DFT results

PBE run on (11-20)-oriented ordered AlP0.6As0.4 surface in R3m, No. 160, 5.9 Å thick layer finished: electron affinity = 5.29 eV
SevenNet-l3i5 (machine-learned potential) run on Au3SbS3 in R3c finished: elastic constant C44 = 13.78 GPa, highest zone-centre vibration of the computed cell = 320.9 cm⁻¹, Poisson's ratio (Hill average) = 0.286, longitudinal speed of sound in a polycrystal = 2.048 km/s, transverse speed of sound in a polycrystal = 1.121 km/s, elastic Debye temperature = 129.2 K
vdW-DF2 run on (1 1 0)-oriented chalcopyrite In0.5Ga0.5P surface, 4.0 Å thick layer finished: electron affinity = 3.78 eV
r²SCAN run on ordered CdTe0.25Se0.5S0.25 in P-42m, No. 111 finished: volume = 29.5 Å³ per atom